(11$\bar{2}$0)-oriented rhombohedral F$_{4}$PbSr surface (No. 166), 6.2 Å film / HSE06@PBE / electron affinity 1.11 eV